Simulation summary

r2SCAN with HSE06 band edges predicts that As on O's site in HfZrO4 (space group Cmmm) (on the 4g site with 1 Hf + 2 Zr neighbours at a mean 2.10 Å, with the pure elements as reservoirs) (remark: not checked against measurements) has a formation energy with the Fermi level at midgap of 7.38 eV and a most stable charge state with the Fermi level at midgap of 3 e.
HSE06 gives interstitial F in zinc-blende indium monoantimonide (space group F-43m) (using elemental reference phases for the atomic chemical potentials) (remark: an unsure finite-size correction; a lower state may be missing; not checked against measurements) a formation energy with the Fermi level at midgap of -2.22 eV, a most stable charge state with the Fermi level at midgap of -1 e, an E_form at the VBM (q = +1) of -2.14 eV and an E_form at the VBM (q = -1) of -2.04 eV.
r2SCAN with HSE06 band edges gives H on C's site in 3C-SiC (space group F-43m) (with the pure elements as reservoirs) (remark: not checked against measurements) a formation energy with the Fermi level at midgap of 3.93 eV and a most stable charge state with the Fermi level at midgap of 1 e.
r2SCAN with HSE06 band edges predicts that interstitial B in zinc-blende aluminium arsenide (space group F-43m) (using elemental reference phases for the atomic chemical potentials) (remark: a lower state may be missing; not checked against measurements) has a formation energy with the Fermi level at midgap of 4.32 eV and a most stable charge state with the Fermi level at midgap of 1 e.
HSE06 gives Ge on the Te site in α-tellurium(IV) oxide (using elemental reference phases for the atomic chemical potentials) (remark: not checked against measurements) a formation energy with the Fermi level at midgap of -0.82 eV, a most stable charge state with the Fermi level at midgap of 0.00 e, an E_form at the VBM (q = 0) of -0.82 eV and an E_form at the VBM (q = -2) of 4.59 eV.
HSE06 predicts that Ta on the Si site in alpha-trisilicon tetranitride (Wyckoff position 6c, 4-fold coordinated by N, mean distance 1.74 Å, elemental reservoirs) (remark: a hybrid suits this metal reservoir poorly; not checked against measurements) has a formation energy with the Fermi level at midgap of 2.38 eV, a most stable charge state with the Fermi level at midgap of 1 e, an E_form at the VBM (q = +1) of -0.68 eV, an E_form at the VBM (q = 0) of 2.77 eV, an E_form at the VBM (q = -1) of 7.22 eV and an E_form at the VBM (q = -3) of 17.85 eV.
rev-vdW-DF2 with HSE06 band edges gives interstitial Fe in monoclinic ZrO2 (space group P21/c) (with the pure elements as reservoirs) (remark: a lower state may be missing; not checked against measurements) a formation energy with the Fermi level at midgap of 1.74 eV and a most stable charge state with the Fermi level at midgap of 2 e.
r2SCAN+rVV10 with HSE06 band edges gives Al on the Ge site in cristobalite-like germanium(IV) selenide (space group I-42d) (using elemental reference phases for the atomic chemical potentials) (remark: not checked against measurements) a formation energy with the Fermi level at midgap of -1.52 eV and a most stable charge state with the Fermi level at midgap of -1 e.
rev-vdW-DF2 with HSE06 band edges gives Sb on the As site in monoclinic diarsenic triselenide (space group P21/c) (3-fold Se-coordinated 4e site, d_avg = 2.43 Å, each μ fixed at its elemental-phase value) (remark: not checked against measurements) a formation energy with the Fermi level at midgap of -0.21 eV and a most stable charge state with the Fermi level at midgap of 0.00 e.
rev-vdW-DF2 with HSE06 band edges gives La on the Pb site in lead zirconate titanate 50/50 (Pb2ZrTiO6) (space group R3m) (Wyckoff 3a site with 9 O neighbours, mean distance 2.77 Å, chemical potentials set to the elemental phases) (remark: not checked against measurements) a formation energy with the Fermi level at midgap of -5.76 eV and a most stable charge state with the Fermi level at midgap of 1 e.
HSE06 predicts that Ga on Dy's site in Dy2O3 (space group Ia-3) (on the 8a site with 6 O neighbours at a mean 2.28 Å, with the pure elements as reservoirs) (remark: the guest's 4f shell is frozen; not checked against measurements) has a formation energy with the Fermi level at midgap of 5.16 eV, a most stable charge state with the Fermi level at midgap of 0.00 e, an E_form at the VBM (q = +2) of 3.96 eV, an E_form at the VBM (q = 0) of 5.16 eV and an E_form at the VBM (q = -2) of 14.85 eV.
HSE06 gives Br on the O site in IGZO (ZnInGaO4) (space group R3m) (3a site coordinated by 1 Ga and 3 Zn, average neighbour distance 1.98 Å, with elemental reservoirs) (remark: not checked against measurements) a formation energy with the Fermi level at midgap of 1.84 eV, a most stable charge state with the Fermi level at midgap of 1 e and an E_form at the VBM (q = +1) of 0.33 eV.
r2SCAN with HSE06 band edges gives Ag on the Si site in zinc-blende GeSi (using elemental reference phases for the atomic chemical potentials) (remark: not checked against measurements) a formation energy with the Fermi level at midgap of 2.32 eV and a most stable charge state with the Fermi level at midgap of 0.00 e.
r2SCAN+rVV10 with HSE06 band edges predicts that Pd on B's site in h-BN (space group P63/mmc) (with the pure elements as reservoirs) (remark: not converged with the cell's size; not checked against measurements) has a formation energy with the Fermi level at midgap of 8.67 eV and a most stable charge state with the Fermi level at midgap of 0.00 e.
r2SCAN with HSE06 band edges gives Ge on Y's site in orthorhombic YF3 (space group Pnma) (with the pure elements as reservoirs) (remark: not checked against measurements) a formation energy with the Fermi level at midgap of 9.38 eV and a most stable charge state with the Fermi level at midgap of -1 e.
HSE06 predicts that Ge on S's site in 2H-WS2 (space group P63/mmc) (with the pure elements as reservoirs) (remark: not checked against measurements) has a formation energy with the Fermi level at midgap of 3.30 eV, a most stable charge state with the Fermi level at midgap of -1 e, an E_form at the VBM (q = 0) of 3.90 eV, an E_form at the VBM (q = -1) of 4.10 eV and an E_form at the VBM (q = -2) of 5.14 eV.
r2SCAN with HSE06 band edges predicts that interstitial Mo in cubic boron monoarsenide (space group F-43m) (using elemental reference phases for the atomic chemical potentials) (remark: a lower state may be missing; not checked against measurements) has a formation energy with the Fermi level at midgap of 5.34 eV and a most stable charge state with the Fermi level at midgap of 0.00 e.
r2SCAN+rVV10 with HSE06 band edges predicts that Ni on the Al site in In3AlAs4 (space group P-43m) (ordered alloy, elemental reference states for all atomic chemical potentials) (remark: not checked against measurements) has a formation energy with the Fermi level at midgap of 2.22 eV and a most stable charge state with the Fermi level at midgap of 0.00 e.
r2SCAN with HSE06 band edges gives C on Y's site in rhombohedral YOF (space group R-3m) (with the pure elements as reservoirs) (remark: not checked against measurements) a formation energy with the Fermi level at midgap of 9.22 eV and a most stable charge state with the Fermi level at midgap of 1 e.
r2SCAN with HSE06 band edges predicts that P on Ti's site in tetragonal BaTiO3 (space group P4mm) (with the pure elements as reservoirs) (remark: the perfect host is probably unstable at 0 K; not checked against measurements) has a formation energy with the Fermi level at midgap of 2.83 eV and a most stable charge state with the Fermi level at midgap of 1 e.
HSE06 predicts that Sn on Hf's site in HfO2 (space group Pca21) (with the pure elements as reservoirs) (remark: a hybrid suits this metal reservoir poorly; not checked against measurements) has a formation energy with the Fermi level at midgap of 6.34 eV, a most stable charge state with the Fermi level at midgap of 0.00 e, an E_form at the VBM (q = 0) of 6.34 eV and an E_form at the VBM (q = -2) of 15.41 eV.
r2SCAN with HSE06 band edges predicts that La on the Li site in ferroelectric lithium metatantalate (using elemental reference phases for the atomic chemical potentials) (remark: not checked against measurements) has a formation energy with the Fermi level at midgap of -3.41 eV and a most stable charge state with the Fermi level at midgap of 2 e.
r2SCAN with HSE06 band edges gives As on Ca's site in CaF2 (space group Fm-3m) (with the pure elements as reservoirs) (remark: not checked against measurements) a formation energy with the Fermi level at midgap of 8.49 eV and a most stable charge state with the Fermi level at midgap of 1 e.
rev-vdW-DF2 with HSE06 band edges predicts that Cl on the O site in beta-gallium sesquioxide (space group C2/m) (4i lattice site bonded to 3 Ga, mean bond length 1.91 Å, formation energies referenced to the elements in their standard phases) (remark: not converged with the cell's size; not checked against measurements) has a formation energy with the Fermi level at midgap of 1.74 eV and a most stable charge state with the Fermi level at midgap of 1 e.
rev-vdW-DF2 with HSE06 band edges gives interstitial Ag in rutile titanium(IV) oxide (using elemental reference phases for the atomic chemical potentials) (remark: a lower state may be missing; the guest may have taken a host atom's site; not checked against measurements) a formation energy with the Fermi level at midgap of 3.23 eV and a most stable charge state with the Fermi level at midgap of 1 e.
rev-vdW-DF2 with HSE06 band edges predicts that interstitial As in diamond (carbon) (using elemental reference phases for the atomic chemical potentials) (remark: a lower state may be missing; not converged with the cell's size; not checked against measurements) has a formation energy with the Fermi level at midgap of 21.26 eV and a most stable charge state with the Fermi level at midgap of 1 e.
rev-vdW-DF2 with HSE06 band edges gives interstitial P in rutile SnO2 (space group P42/mnm) (with the pure elements as reservoirs) (remark: a lower state may be missing; an unsure finite-size correction; not checked against measurements) a formation energy with the Fermi level at midgap of -2.04 eV and a most stable charge state with the Fermi level at midgap of 5 e.
r2SCAN with HSE06 band edges predicts that As on Y's site in cubic Y2O3 (space group Ia-3) (on the 8a site with 6 O neighbours at a mean 2.28 Å, with the pure elements as reservoirs) (remark: not checked against measurements) has a formation energy with the Fermi level at midgap of 7.70 eV and a most stable charge state with the Fermi level at midgap of 0.00 e.
HSE06 predicts that interstitial H in tungstia (WO3) (space group P21/c) (using elemental reference phases for the atomic chemical potentials) (remark: a lower state may be missing; not checked against measurements) has a formation energy with the Fermi level at midgap of -1.72 eV, a most stable charge state with the Fermi level at midgap of 1 e, an E_form at the VBM (q = +1) of -3.27 eV and an E_form at the VBM (q = 0) of -0.33 eV.
rev-vdW-DF2 with HSE06 band edges gives B on the Bi site in rhombohedral dibismuth tritelluride (using elemental reference phases for the atomic chemical potentials) (remark: not checked against measurements) a formation energy with the Fermi level at midgap of 2.42 eV and a most stable charge state with the Fermi level at midgap of 0.00 e.
HSE06 gives interstitial B in alpha-germanium (using elemental reference phases for the atomic chemical potentials) (remark: an unsure finite-size correction; a lower state may be missing; the guest may have taken a host atom's site; not checked against measurements) a formation energy with the Fermi level at midgap of 4.14 eV, a most stable charge state with the Fermi level at midgap of 1 e and an E_form at the VBM (q = +1) of 3.77 eV.
HSE06 predicts that interstitial Fe in 2H-moly disulfide (space group P63/mmc) (using elemental reference phases for the atomic chemical potentials) (remark: a lower state may be missing; a hybrid suits this metal reservoir poorly; not checked against measurements) has a formation energy with the Fermi level at midgap of 1.36 eV, a most stable charge state with the Fermi level at midgap of 1 e, an E_form at the VBM (q = +2) of 0.17 eV, an E_form at the VBM (q = +1) of 0.63 eV and an E_form at the VBM (q = 0) of 1.86 eV.